DFT results

The (11-20) surface of Y6TeO12 in R-3 (ending in Y over O) was studied in r2SCAN, where its outer atoms move out from slab middle (Y) equals -0.25 Å.